GePb3C3Sn (space group Cm)
functional: DFT-HSE06
mean density of states in a window of roughly ±0.4 eV centred on EF: 0.044 states/eV per atom

Pt5Pd3B4 (space group Cm)
functional: r²SCAN+SOC
mean density of states in a window of roughly ±0.4 eV centred on EF: 0.260 states/eV per atom
mixing energy relative to Pd2B and Pt2B in the Pnnm structure: -25.80 meV atom⁻¹

AlNi4Sc (space group Cmmm)
functional: optB86b-vdW
mean density of states in a window of roughly ±0.4 eV centred on EF: 0.682 states/eV per atom

Ga2La4Si3Ge3 (space group C2)
functional: vdW-DF2
mean density of states in a window of roughly ±0.4 eV centred on EF: 0.499 states/eV per atom
mixing energy relative to La2GaSi3 and La2GaGe3 in the Imm2 structure: 9.475 meV atom⁻¹